First-principles data

DFT (r2SCAN) predicts that Mg3As2 (Pbcn) has a total magnetic moment per atom of 0.00 μB per atom.